Simulation summary

- tetragonal ordered Ta0.75Nb0.25Co2 (space group #115): r²SCAN lattice parameter a 4.780 Å, c-axis lattice parameter 6.760 Å
- ThCr2Si2-type SrCo2Si2 (space group I4/mmm), neutral Si vacancy, 25-atom cell, from the pure elements: GGA-PBEsol E_f 3.44 eV
- orthorhombic Ag3SiTe4 (space group #31), neutral missing Ag atom (site 1 of 2), calculated in a cell of 32 atoms: WC DOS within ~0.4 eV of EF 0.575 states/eV per atom
- Rh2O3(II)-type Fe2O3, Co-on-Fe substitution, site fraction 1/16: GGA-PBEsol (remark: doubtful: the cell isn't fully relaxed) substitution energy E_sub 0.41 eV
- trigonal Fe2Te (space group #164), two-dimensional structure, 1L nanosheet: HSE06+D3(BJ) net spin moment 1.98 μ_B/atom
- orthorhombic Br3Cs2F2IRu (space group #42): HSE06 net spin moment 0.22 μ_B/atom
- trigonal CHf2N3Ta2 (11-20) surface (space group #164), thickness t = 6.1 Å: AM05 WF 3.55 eV
- tetragonal ordered Hg0.5Zn0.5Se0.75Te0.25 (space group #115), neutral Zn on the Se site (next to 4 Zn), relative to the pure elements, supercell of 32 atoms: GGA-PBEsol E_f 3.73 eV
- YTaN2 (space group R-3m), La substituting for Y, 1 in 7: r2SCAN+rVV10 substitution energy E_sub 1.21 eV
- tetragonal Cu2S4SnZn (space group #121), Ru-on-Cu substitution, site fraction 1/8: BLYP net μ_spin per cell 2.926 μB, largest local spin magnetic moment μ_spin 1.679 μB
- La4In2O (space group I4/mmm), (100) surface, 4.9 Å film: r2SCAN+D3(BJ) WF 2.54 eV
- orthorhombic AuRh3Zn4 (space group #47), Cd-on-Au substitution, site fraction 1/4: OFR2 (remark: doubtful: it includes the strain energy of another functional's geometry) substitution energy E_sub 0.49 eV
- Hf2Co5B4 (space group Fmmm), Mn substituting for Co (site 1 of 3), 1 in 15: HSE06 substitution energy E_sub 1.67 eV
- Ca2Cu3, (10-10)-oriented film, thickness ≈ 11 Å, Sr substituted for the outermost Ca: HISS WF 2.84 eV
- hexagonal Cu2V (10-10) surface (space group #191), thickness t = 17.9 Å: r2SCAN+rVV10 (remark: doubtful: it includes the strain energy of another functional's geometry) γ_surf 2.87 J m⁻²
- Ag4InBi (space group F-43m), Pb substituting for In, 1 in 4: LDA (remark: doubtful: it includes the strain energy of another functional's geometry) substitution energy E_sub -0.18 eV
- S5SeSn3, P-on-S substitution (site 2 of 2) in a sheet, site fraction 1/20: GGA-PBEsol (remark: doubtful) WF 6.23 eV
- trigonal Al2In2NP3 (space group #156), neutral missing In atom (next to 3 N and 1 P), relative to the pure elements, supercell of 32 atoms: r²SCAN E_f 4.57 eV
- HfTa2NbC4 (space group R3m): PET-OMAD-S (machine-learned potential) wavenumber of the lowest-lying optical phonon at the Brillouin zone centre (negative if imaginary) 93.21 cm^-1
- orthorhombic NiRb2S2 (010) surface (space group #71), thickness t = 10.7 Å: HSE06 computed bandgap energy 1.41 eV
- ZrS2 (space group P63mc), Sb substituting for Zr, 1 in 8: M11 computed energy gap between occupied and unoccupied states 0.000 eV
- monoclinic Cu4SnZn8 (space group #12), neutral missing Zn atom (14-fold site), relative to the pure elements, supercell of 26 atoms: BEEF-vdW (remark: doubtful: it includes the strain energy of another functional's geometry) E_f 0.40 eV
- W3Mo (space group P4/nmm), (100) surface, 4.7 Å film: GGA-PBEsol DOS within ~0.2 eV of EF 1.321 states/eV per atom
- tetragonal BMn2 (space group #140), Co-on-Mn substitution, site fraction 1/16: OFR2 (remark: doubtful) DOS within ~0.4 eV of EF 0.760 states/eV per atom, spin polarization P close to the Fermi level 9.54 %, net μ_spin per cell 0.608 μB, largest local spin magnetic moment μ_spin 1.858 μB
- orthorhombic GeSi5VW2 (100) surface (space group #42), thickness t = 9.0 Å: HSE06 computed bandgap energy 0.00 eV
- CuBSe2 (space group Pna21), Cl substituting for Se (site 1 of 2), 1 in 16: GGA-PBEsol (remark: doubtful: the moment doesn't fit the electron count, so bands are partly filled on this k-mesh) net μ_spin per cell 0.825 μB, largest local spin magnetic moment μ_spin 0.103 μB
- hcp Ru (space group P63/mmc): GGA-PBEsol DOS within ~0.4 eV of EF 0.805 states/eV per atom
- Pd2In3 (space group P-3m1), Cu substituting for In (11-fold site), 1 in 18: vdW-DF DOS within ~0.4 eV of EF 0.334 states/eV per atom
- orthorhombic IrSiZr (space group #62): SevenNet-0 (machine-learned potential) cell volume per atom 16.3 Å³ per atom
- cubic AgCaInY (space group #216), Ge-on-In substitution, site fraction 1/8: r²SCAN lattice parameter a 7.414 Å, average bond length at the dopant site (8 nearest neighbors) 3.109 Å, ΔV_atom/V_atom -1.288 %
- Tl2PdBr4 (space group P4/mmm), neutral Pd vacancy, 28-atom cell: LDA computed widest DOS gap near the Fermi level EF 0.843 eV, computed energy gap between occupied and unoccupied states 0.000 eV
- hexagonal AgF (space group #194), Cd-on-Ag substitution, site fraction 1/18: GGA-PBEsol DOS within ~0.4 eV of EF 0.046 states/eV per atom